Computed values

LAK on r2SCAN geometries predicts that a Ga atom (bonded to 5 O; 3.29 Å from the defect) at an O vacancy holding two H (charge +2; as one H on metal and a hydroxyl; the missing O was bonded to 2 Ga and 1 Zn; nearest metals Ga at 1.7 Å, Zn at 2.0 Å, Ga at 2.5 Å, Zn at 2.9 Å and Ga at 3.1 Å) in amorphous GaZnO_x (Ga/Zn = 2/1) (remark: such values missed their lab check; a learned potential made the glass; includes a lasting rearrangement of the glass) has a ⁷¹Ga QCC (C_Q) of 15.8 MHz.
DFT (r2SCAN) gives an added C atom (bonded to 1 Ta at 1.95 Å and 3 Hf at 2.19 to 2.37 Å; 2.2 Å into the monoclinic HfO2(001) from the electrode's outer plane) at C on O's site (2.2 Å into the monoclinic HfO2(001) from the electrode's outer plane) in a stack of monoclinic HfO2(001) sandwiched between TaN(001) electrodes (remark: one small model of the interface; the stack has a lower, rebuilt form) a Bader atomic charge Q_B(C) in the electronic ground state of -1.89 e and an electron gain on the core-hole atom in bands within about 1 eV of the Fermi level of 0.00.
r2SCAN+rVV10 predicts that the reaction SnH4(g) → SnH3* + H* (dissociative adsorption) at the two atoms of one dimer (bare Ge and bare Ge) on 2×1-reconstructed Ge(001), otherwise Cl-terminated (2.56 nm² surface cell) has a zero-point vibrational energy (ZPVE) correction to the barrier height, measured from the adsorbed state of -0.02 eV, a zero-point vibrational energy (ZPVE) correction to the TS energy, relative to the separated reactants of 0.03 eV, a ZPE shift of the initial-state adsorption energy (before reaction) of 0.04 eV and a ZPE(product) − ZPE(separated reactants) of 0.07 eV.
transition-state theory on rev-vdW-DF2//r2SCAN+rVV10 gives the ligand transfer F* + SiF2Cl2 → Cl* + SiF3Cl, which hands Cl to a top Zn atom (originally bonded to 4 F and 1 O) on fluorinated ZnO(10-10) in the wurtzite structure, 11.9×10¹⁴ F/cm² (1.34 nm² surface cell) (remark: r2SCAN+rVV10 missed its lab check on barriers; the surface is metastable, as it has a lower form) a log10 of the reaction rate per free site (s⁻¹) from the gas at 1 Torr and 150 °C of -1.9, a log10 of the reaction rate per free site (s⁻¹) from the gas at 1 Torr and 250 °C of -1.4, a log10 of the reaction rate per free site (s⁻¹) from the gas at 1 Torr and 350 °C of -1.1, a log10 of the rate constant (s⁻¹) from the adsorbed state at 150 °C of 6.2, a log10 of the rate constant (s⁻¹) from the adsorbed state at 250 °C of 7.3 and a log10 of the rate constant (s⁻¹) from the adsorbed state at 350 °C of 8.0.
hybrid DFT (HSE06) predicts that Cl incorporated on the As sublattice in Ga7AlAs8 (F-43m) (ordered alloy, 16e, Ga×4 at 2.46 Å on average) (remark: a further charge may be stable) has a highest stable defect charge state of 2 e and a minimum stable charge q_min of 0.00 e.
HSE06 ΔSCF on r2SCAN+rVV10 geometries gives a surface Al atom (bonded to 3 N, and to F of the adsorbate; 0.1 Å above the adsorbate-free surface's top heavy atom; one of 2 alike) beside reacted BF3 (split into BF2 (on Al and N) and F (on Al)) on bare AlN(10-10) surface (adsorbate coverage of 1.08 per nm²) (remark: its lab check passed, but had no case like this; its calibration, in a metal, may not carry over; other products may be lower) an Al 2p3/2 core-level binding energy (CLBE, from the surface's pre-adsorption vacuum level, aligned to one measured peak) of 78.37 eV.
DFT (r2SCAN) gives O on N's site with added H near the interface of Al2O3 on GaN(0001) (distance from interface 1 4.1 Å, within GaN, (0001) Ga-face in contact with Al2O3) (remark: one site in one model; the passivant doesn't stay bonded at the defect; its depth differs with its charge; this method missed its lab check) a length of the N-H bond, charge +2 of 1.011 Å, a harmonic N-H stretch frequency at charge +2 of 3545 1/cm, an anharmonic N-H stretch wavenumber, charge state +2 of 3399 1/cm, a harmonic N–D stretching frequency, charge state +2 of 2590 1/cm and an anharmonically corrected N-D stretch wavenumber for charge state +2 of 2511 1/cm.
RPBE//rev-vdW-DF2 gives the reaction Ir(C2H4)2(Cp)* → Ir(C2H4)2* + (Cp)* on Ir(211) (remark: this method puts whole depositions too far uphill; an adsorbate's ring lies on the surface, and has nearly left its metal) a ΔE of reaction with adsorbates at infinite separation of -1.01 eV.
rev-vdW-DF2 predicts that an ordered monolayer of the thiol C12H26S (R-SH → RS* + ½ H2, R = dodecyl) on bare RuAl(110) surface (5.32 molecules/nm², 2 per cell) (remark: this kind of calculation missed its lab check; r2SCAN+rVV10's magnetism here may be an artefact; such changes were mostly too negative) has an overlayer-induced change in work function ΔW of -1.44 eV.
DFT (r2SCAN) predicts that germanium at the Σ5 (210)[001] symmetric tilt grain boundary in fcc rhodium (segregation site: most open Rh, boundary area per solute atom = 0.81 nm²) (remark: this method missed its lab check) has an energy of the segregated solute minus that of the solute on a substitutional site in bulk Rh of 0.06 eV.
a mean-field microkinetic model on rev-vdW-DF2 (worse than guessing on published processes) predicts that thermal ALD of MoSi2 on Si-terminated hexagonal MoSi2(10-11) from MoF5, then SiH2I2 (doses: 10 Pa for 2 s then 100 Pa for 10 s, with 5 s purges) (remark: this model missed its lab check; some by-products' volatility is assumed; saturation is unsure, as dense layers rebuild the surface; no growth of MoSi2; that may be false, as this functional puts deposition too far uphill; the outcome rests on a by-product's vapour pressure, which is very unsure) has a net growth per cycle (GPC) of Mo at 100 °C of 0.00 atoms/nm² and a net growth per cycle (GPC) of Si at 100 °C of 0.00 atoms/nm².
r2SCAN+rVV10//rev-vdW-DF2 predicts that the reaction SiHOCH3* → SiOCH3* + H* on Si-terminated ZrSi2(021) (axes c < a < b) (remark: the same calculation in rev-vdW-DF2 missed its lab check; the barrier may be too low, as DFT didn't follow the whole path) has an activation energy (E_a) relative to the adsorbed reactant state of 0.27 eV.
LAK on r2SCAN geometries predicts that an O atom (bonded to 1 In, 1 Ga and 1 Zn; 3.19 Å from the defect) at an O vacancy holding one H (charge -1; as H on metal; the missing O was bonded to 2 In, 1 Ga and 1 Zn; nearest metals Ga at 2.1 Å, In at 2.2 Å, Zn at 2.2 Å, In at 2.4 Å and Zn at 3.2 Å) in amorphous InGaZnO_x (In/Ga/Zn molar ratio 1/3/2) (remark: such values missed their lab check; a learned potential made the glass; it may ionize in a larger cell; metals trap two of the electrons, and in HSE06 such forms are almost never as stable as charge +1) has a ¹⁷O QCC (C_Q) of 3.78 MHz.
r2SCAN+rVV10 + harmonic transition-state theory on rescaled rev-vdW-DF2 geometries and vibrations gives inward migration of atomic boron at the (110) surface of tungsten (boron coverage 1.8 nm⁻², from the most favorable site on the surface to the most favorable one at most 2.15 Å beneath it) (remark: not checked against measurements; a lower route may have been missed) a log₁₀ rate constant (s⁻¹) at 200 °C of -16.9, a log₁₀ rate constant (s⁻¹) at 300 °C of -11.7 and a log₁₀ rate constant (s⁻¹) at 400 °C of -8.1.
DFT (r2SCAN) gives Ag incorporated on the Ti sublattice in tetragonal STO (charge +1, atom: Ag with 6 O at 1.98 Å, part of the defect) (remark: metastable, as the same atoms form a lower defect) a ground-state partial charge on silver from Bader analysis of 1.50 e.
r2SCAN+rVV10 predicts that 1L SnGeSe2 (SnS-type, Ge/Se upper sublayer, Sn/Se lower sublayer) with a neutral 180° domain wall (started on a row with a lower metal, two walls per 10 cells) (remark: not checked against measurements; the wall may be at a saddle, and functionals differ widely) has a domain-wall energy per unit length (negative when stripes are favoured) of 106.54 meV/Å, a domain-wall width estimated from the steepest between-row gradient of 4.3 Å and a maximum polar displacement between domain walls normalized to the single-domain value of 0.99.